- N dangling bond (backed by two Ga and one Al) near the interface of Si3N4 on the polar faces of Al0.25Ga0.75N, 0.9 Å into the Al0.25Ga0.75N from interface 2, the N face, (000-1), of Al0.25Ga0.75N against Si3N4, total charge 0, reaction: N• + H2 → N-H + H: HSE (remark: one path at one site in one model; an end point may not be fully relaxed; not checked against measurements) reaction energy referenced to isolated reactants, with the products fully separated -0.35 eV
- unsaturated As bond with As, Ga and In back-bonds, one each, near the interface of Al2O3 on As-terminated In0.5Ga0.5As(001), 1.4 Å into the In0.5Ga0.5As from interface 2, the lower As-terminated (001) face of In0.5Ga0.5As against Al2O3, total charge 0, reaction: As• + HF → As-F + H: LC-ωPBE (remark: one path at one site in one model; the dangling bond's spin starts on another atom; not checked against measurements) reaction energy referenced to isolated reactants, with the products fully separated 1.87 eV
- Ge dangling bond back-bonded to three Ge atoms near the GeO2/Ge(001) interface (model 2), 0.2 Å into the Ge from interface 2, total charge 0, reaction: Ge• + H2 → Ge-H + H: HSE (remark: one path at one site in one model; not checked against measurements) reaction energy referenced to isolated reactants, with the products fully separated 1.51 eV
- Si dangling bond backed by two Si and one Ge near the SiO2/Si0.5Ge0.5(001) interface, with the Si0.5Ge0.5 strained to Si, 0.8 Å into the Si0.5Ge0.5 from interface 2, total charge 0, reaction: Si• + H2 → Si-H + H: RPBE (remark: one path at one site in one model; the same calculation in HSE06 missed its lab check) reaction energy referenced to isolated reactants, with the products fully separated 1.40 eV
- threefold-coordinated Ga with a dangling bond, bonded to two As and one O, near the interface of Al2O3 on the Ga-terminated GaAs(001) surface, 0.8 Å into the GaAs from interface 1, the upper cation-terminated (001) face of GaAs against Al2O3, total charge 0, reaction: Ga• + H2 → Ga-H + H: LC-ωPBE (remark: one path at one site in one model; not checked against measurements) reaction energy referenced to isolated reactants, with the products fully separated 1.19 eV
- silicon dangling bond with three carbon back bonds near the interface between SiO2 and the polar surfaces of 4H-SiC, 0.8 Å into the 4H-SiC from interface 1, the Si face, (0001), of 4H-SiC against SiO2, total charge 0, reaction: Si• + HF → Si-F + H: RPBE (remark: one path at one site in one model; not checked against measurements) reaction energy referenced to isolated reactants, with the products fully separated 0.53 eV
- a Si dangling bond (backed by three Si) near the interface of HfO2 on Si(001), 0.6 Å into the Si from interface 1, the upper (001) face of Si against HfO2, total charge 0, reaction: Si• + HF → Si-F + H: HSE (remark: one path at one site in one model; an end point may not be fully relaxed; not checked against measurements) reaction energy referenced to isolated reactants, with the products fully separated 0.62 eV
- Si_2O≡Si dangling bond near the interface in Si(001)/SiO2/HfO2, 0.6 Å into the Si from interface 1, the upper (001) face of Si against SiO2, total charge 0, reaction: Si• + HF → Si-F + H: HSE (remark: one path at one site in one model; not checked against measurements) reaction energy referenced to isolated reactants, with the products fully separated -0.02 eV